Simulation summary

We ran HSE06 on WNb5Al2 in P-4m2, #115 and found that its density of states within about 0.2 eV of the Fermi level is 0.774 states/eV per atom.